{"compound": "RhH(CO)₄ + GeH₂ → Rh(GeH₃)(CO)₄ (insertion, gas phase)", "method": "ωB97M-V//ωB97X-D3(BJ)", "remark": "this method missed its lab check on transition metals' reaction enthalpies", "molar reaction enthalpy ΔrH at T = 298 K [kJ mol⁻¹]": -201.0, "free enthalpy of reaction ΔrG at 100 °C and 1 bar [kJ mol⁻¹]": -140.2, "free enthalpy of reaction ΔrG at 200 °C and 1 bar [kJ mol⁻¹]": -123.2, "free enthalpy of reaction ΔrG at 300 °C and 1 bar [kJ mol⁻¹]": -106.2, "free enthalpy of reaction ΔrG at 400 °C and 1 bar [kJ mol⁻¹]": -89.2}
{"compound": "InCl₃ + SiH₂I₂ → InCl₂I + SiH₂ClI (gas-phase ligand exchange)", "method": "PW6B95-D3(BJ)//ωB97X-D3(BJ)", "remark": "not checked against measurements", "molar reaction enthalpy ΔrH at T = 298 K [kJ mol⁻¹]": -44.5}
{"compound": "gas-phase protolysis Ni(CH2CHCH2)Cp + (CH3)3CNH2 → Ni((CH3)3CNH)Cp + CH3CHCH2", "method": "ωB97M-V//ωB97X-D3(BJ)", "remark": "this method missed its lab check on transition metals' reaction enthalpies", "molar reaction enthalpy ΔrH at T = 298 K [kJ mol⁻¹]": 37.3, "free enthalpy of reaction ΔrG at 100 °C and 1 bar [kJ mol⁻¹]": 25.3, "free enthalpy of reaction ΔrG at 200 °C and 1 bar [kJ mol⁻¹]": 22.9, "free enthalpy of reaction ΔrG at 300 °C and 1 bar [kJ mol⁻¹]": 20.8, "free enthalpy of reaction ΔrG at 400 °C and 1 bar [kJ mol⁻¹]": 18.8}
{"compound": "vapor-phase abstraction reaction of SiH₃N(CH₃)₂ with oxygen atoms producing SiH₃N(CH₂)(CH₃) and OH", "method": "CCSD(T)//ωB97X-D3(BJ)", "molar reaction enthalpy ΔrH at T = 298 K [kJ mol⁻¹]": -41.5}
{"compound": "Rh(CH₂CHCH₂)(CO)₂ + Ga(CH₃)₃ → Rh(CH₃)(CO)₂ + Ga(CH₂CHCH₂)(CH₃)₂ (gas-phase ligand exchange)", "method": "PW6B95-D3(BJ)//ωB97X-D3(BJ)", "remark": "not checked against measurements", "molar reaction enthalpy ΔrH at T = 298 K [kJ mol⁻¹]": 161.1}
{"compound": "the gas-phase protolysis B(CH3)3 + CH3C(O)OH → B(CH3)2(OC(CH3)(O)) + CH4", "method": "r2SCAN-D4//ωB97X-D3(BJ)", "molar reaction enthalpy ΔrH at T = 298 K [kJ mol⁻¹]": -111.0}
{"compound": "reaction of gaseous Pt(CH₃)₂(cod) with SiH₂Cl₂ to give PtH(CH₃)(cod) and SiHCl₂CH₃", "system": "cod: 1,5-cyclooctadiene", "method": "PBE0-D3(BJ)//ωB97X-D3(BJ)", "remark": "not checked against measurements", "molar reaction enthalpy ΔrH at T = 298 K [kJ mol⁻¹]": -55.9}
{"compound": "the gas-phase protolysis Al(CH3)ClI + HI → AlClI2 + CH4", "method": "PW6B95-D3(BJ)//ωB97X-D3(BJ)", "molar reaction enthalpy ΔrH at T = 298 K [kJ mol⁻¹]": -133.9}
{"compound": "the gas-phase protolysis Rh(CH2CHCHCH2)Cp + CH3C(O)OH → Rh(CH2CHCHCH2)(CH3C(O)O) + CpH", "method": "r2SCAN-D4//ωB97X-D3(BJ)", "remark": "the same calculation in ωB97M-V missed its lab check on transition metals' reaction enthalpies", "molar reaction enthalpy ΔrH at T = 298 K [kJ mol⁻¹]": 89.3}
{"compound": "gas-phase protolysis ScCp3 + N2H4 → Sc(NH2NH)Cp2 + CpH", "method": "r2SCAN-D4//ωB97X-D3(BJ)", "remark": "the same calculation in ωB97M-V missed its lab check on transition metals' reaction enthalpies", "molar reaction enthalpy ΔrH at T = 298 K [kJ mol⁻¹]": -18.2}
{"compound": "the gas-phase protolysis SiH3N(CH3)2 + H2O2 → SiH3OOH + HN(CH3)2", "method": "CCSD(T)//ωB97X-D3(BJ)", "molar reaction enthalpy ΔrH at T = 298 K [kJ mol⁻¹]": -32.0}
{"compound": "gas-phase abstraction reaction of TiBr₄ with GeH₃ to give TiBr₃ and GeH₃Br", "method": "CCSD(T)//ωB97X-D3(BJ)", "remark": "the same calculation in ωB97M-V missed its lab check on transition metals' reaction enthalpies", "molar reaction enthalpy ΔrH at T = 298 K [kJ mol⁻¹]": -37.0}
{"compound": "gas-phase oxidative addition Cu(hfac) + SiH2Cl2 → CuH(SiHCl2)(hfac)", "system": "hfac: hexafluoroacetylacetonate", "method": "PW6B95-D3(BJ)//ωB97X-D3(BJ)", "remark": "the same calculation in ωB97M-V missed its lab check on transition metals' reaction enthalpies; a species has a lower, rearranged form; a species is a high-lying triplet, not what would really form", "molar reaction enthalpy ΔrH at T = 298 K [kJ mol⁻¹]": 188.5}
{"compound": "gas-phase ligand exchange MoH2(EtCp)2 + AlCl3 → MoH(EtCp)2Cl + AlHCl2", "method": "PBE0-D3(BJ)//ωB97X-D3(BJ)", "remark": "not checked against measurements", "molar reaction enthalpy ΔrH at T = 298 K [kJ mol⁻¹]": 79.3}
{"compound": "the gas-phase protolysis SiH2I2 + CH3CH2OH → SiHI2OCH2CH3 + H2", "method": "PW6B95-D3(BJ)//ωB97X-D3(BJ)", "molar reaction enthalpy ΔrH at T = 298 K [kJ mol⁻¹]": -102.8}
{"compound": "the gas-phase ligand exchange MoO(CH3)2Cl2 + Al(CH3)3 → MoO(CH3)3Cl + Al(CH3)2Cl", "method": "PW6B95-D3(BJ)//ωB97X-D3(BJ)", "remark": "not checked against measurements", "molar reaction enthalpy ΔrH at T = 298 K [kJ mol⁻¹]": -53.6}
{"compound": "gas-phase protolysis Cu(acac)2 + (CH3)2NNH2 → Cu(CH3N(CH3)NH)(acac) + Hacac", "system": "Hacac: acetylacetone (enol), acac: acetylacetonate", "method": "PW6B95-D3(BJ)//ωB97X-D3(BJ)", "remark": "the same calculation in ωB97M-V missed its lab check on transition metals' reaction enthalpies", "molar reaction enthalpy ΔrH at T = 298 K [kJ mol⁻¹]": 66.1}
{"compound": "gas-phase reaction MoOF4 + Si(OCH3)(OSiH3)3 → Mo(OSi(OSiH3)3)(CH3O)F4", "system": "second reactant: a molecular model of a methoxy group; surface modeled: silica", "method": "PBE0-D3(BJ)//ωB97X-D3(BJ) (ωB97X-V for some structures)", "remark": "not checked against measurements", "molar reaction enthalpy ΔrH at T = 298 K [kJ mol⁻¹]": -29.0}
{"compound": "the gas-phase protolysis GeH2Cl2 + H2 → GeH3Cl + HCl", "method": "CCSD(T)//ωB97X-D3(BJ)", "molar reaction enthalpy ΔrH at T = 298 K [kJ mol⁻¹]": 55.2}
{"compound": "gas-phase abstraction TaH3Cp2 + CH3 → TaH2Cp2 + CH4", "method": "r2SCAN-D4//ωB97X-D3(BJ)", "remark": "the same calculation in ωB97M-V missed its lab check on transition metals' reaction enthalpies; strong spin-orbit coupling is left out", "molar reaction enthalpy ΔrH at T = 298 K [kJ mol⁻¹]": -159.8}
{"compound": "Sc(N(CH₃)₂)3 + Si₂H₆ → ScH(N(CH₃)₂)2 + CH₃N(CH₃)SiH₂SiH₃ (gas phase)", "method": "PBE0-D3(BJ)//ωB97X-D3(BJ)", "remark": "not checked against measurements", "molar reaction enthalpy ΔrH at T = 298 K [kJ mol⁻¹]": 60.2}
{"compound": "SiCl(CH₃)₂(OCH₃) + CH₃OH → SiCl(CH₃)(OCH₃)₂ + CH₄ (gas-phase protonolysis)", "method": "r2SCAN-D4//ωB97X-D3(BJ)", "molar reaction enthalpy ΔrH at T = 298 K [kJ mol⁻¹]": -116.8}
{"compound": "the gas-phase ligand exchange MoHCp(CO)3 + Al(CH3)3 → Mo(CH3)Cp(CO)3 + AlH(CH3)2", "method": "PW6B95-D3(BJ)//ωB97X-D3(BJ)", "remark": "not checked against measurements", "molar reaction enthalpy ΔrH at T = 298 K [kJ mol⁻¹]": 80.1}
{"compound": "the gas-phase protolysis RuCl3I + HI → RuCl2I2 + HCl", "method": "ωB97M-V//ωB97X-D3(BJ)", "remark": "this method missed its lab check on transition metals' reaction enthalpies; a ground state's spin is unsure", "molar reaction enthalpy ΔrH at T = 298 K [kJ mol⁻¹]": -32.7, "free enthalpy of reaction ΔrG at 100 °C and 1 bar [kJ mol⁻¹]": -31.6, "free enthalpy of reaction ΔrG at 200 °C and 1 bar [kJ mol⁻¹]": -31.1, "free enthalpy of reaction ΔrG at 300 °C and 1 bar [kJ mol⁻¹]": -30.5, "free enthalpy of reaction ΔrG at 400 °C and 1 bar [kJ mol⁻¹]": -29.8}
{"compound": "SiF₄ + PH₃ → PH₂SiF₃ + HF (gas-phase protonolysis)", "method": "r2SCAN-D4//ωB97X-D3(BJ)", "molar reaction enthalpy ΔrH at T = 298 K [kJ mol⁻¹]": 130.7}
{"compound": "gas-phase protolysis of the scandium complex Sc(N(CH₃)₂)3 by N₂H₄ to give Sc(N(CH₃)₂)2(NH₂NH) + HN(CH₃)₂", "method": "PW6B95-D3(BJ)//ωB97X-D3(BJ)", "remark": "the same calculation in ωB97M-V missed its lab check on transition metals' reaction enthalpies", "molar reaction enthalpy ΔrH at T = 298 K [kJ mol⁻¹]": -50.6}
{"compound": "gas-phase protolysis MgCp2 + HI → MgCpI + CpH", "method": "r2SCAN-D4//ωB97X-D3(BJ)", "molar reaction enthalpy ΔrH at T = 298 K [kJ mol⁻¹]": -44.6}
{"compound": "gas-phase abstraction reaction of RuCl₂(CO)₃ with CH₃ to give RuCl(CO)₃ and CH₃Cl", "method": "PBE0-D3(BJ)//ωB97X-D3(BJ)", "remark": "the same calculation in ωB97M-V missed its lab check on transition metals' reaction enthalpies", "molar reaction enthalpy ΔrH at T = 298 K [kJ mol⁻¹]": -56.8}
{"compound": "gas-phase silylation Ni(dmap)2 + SiH2Cl2 → Ni(SiHCl2)(dmap) + Hdmap", "system": "Hdmap: 1-dimethylamino-2-propanol, dmap: 1-dimethylamino-2-propoxide", "method": "r2SCAN-D4//ωB97X-D3(BJ)", "remark": "not checked against measurements; a ground state's spin is unsure", "molar reaction enthalpy ΔrH at T = 298 K [kJ mol⁻¹]": 129.7}
{"compound": "the gas-phase protolysis InF3 + HN(CH3)2 → In(N(CH3)2)F2 + HF", "method": "PW6B95-D3(BJ)//ωB97X-D3(BJ)", "molar reaction enthalpy ΔrH at T = 298 K [kJ mol⁻¹]": 28.5}
{"compound": "the gas-phase oxidative addition Rh(MeCp) + PH3 → RhH(MeCp)(PH2)", "method": "CCSD(T)//ωB97X-D3(BJ)", "remark": "the same calculation in ωB97M-V missed its lab check on transition metals' reaction enthalpies", "molar reaction enthalpy ΔrH at T = 298 K [kJ mol⁻¹]": -217.9}
{"compound": "SiH₂Cl₂ + SiHCl → SiH₂ClSiHCl₂ (insertion, gas phase)", "method": "CCSD(T)//ωB97X-D3(BJ)", "molar reaction enthalpy ΔrH at T = 298 K [kJ mol⁻¹]": -179.0}